DFT results

clean (0001) face of beta-Si$_{3}$N$_{4}$, etch step *NH + HCl(g) → Cl (on 1 Si) + *NH-H (HCl splitting its H-Cl bond; once the site has reacted with 1 HCl), lateral cell size: 1.50 nm² | r2SCAN+rVV10 (remark: the surface is metastable, as it has a lower form) | N–H distance of the newly created bond at the product geometry: 1.04 angstrom